Computed values

Task: estimate the r2SCAN meta-GGA result for Ba2Pt3O8 (R-3m).
Answer: electron eff. mass (ab plane) 2.6 m_e and electron effective mass along c 2.4 m_e

Task: estimate the r2SCAN+rVV10 result for CsAgThS3 (Cmcm).
Answer: electron effective mass along a 0.74 m_e, electron mass parallel to the b-axis 2.0 m_e and electron effective mass along c 3.1 m_e